crystal; case; method; remark; harmonic wavenumber (intensity-weighted mean) [cm-1]
Si(100)-(2×1) with coadsorbed NH2 and H (one pair per dimer, all NH2 along one edge of the dimer row); "band of the twist of CH2 bonded to C and N (mixed with the wag of CH2 bonded to C and N; 3 modes per cell) at the reacting site after the step N-H* + Hf(NEtMe)4 → N-Hf(NEtMe)3* + HNEtMe, A_cell = 1.2 nm²"; rev-vdW-DF2; the product may have lower forms; 1285
α-cristobalite SiO2(101) with 4.9 single silanols per nm²; "band of the Si-O stretch of OH bonded to Si (mixed with the motion of the slab's own bonds; 3 modes per cell) at the reacting site after the step O-H* + SiMe3(NMe2) → O-SiMe3* + HNMe2, 1.6 nm² cell"; rev-vdW-DF2; "such values missed their lab check in r2SCAN+rVV10; the product may have lower forms"; 943